DFT results

Q: What does r²SCAN on r²SCAN+rVV10 geometries give for a surface Mo atom (bonded to 10 Mo, and to Cl and Mo of the adsorbate; 0.1 Å above the adsorbate-free surface's top heavy atom; one of 2 alike) beside the adsorbed product of the step MoOCl4 → MoOCl3* + Cl* on pristine molybdenum (110) substrate (θ = 0.89 nm⁻²) (remark: the product may have lower forms)?
A: The ground-state QTAIM charge of Mo is 0.13 e, the Mo Bader charge (core-hole state, incl. hole charge) is -0.34 e and the difference between the highest and lowest initial-state Mo 3d5/2 shifts of like atoms is 0.09 eV.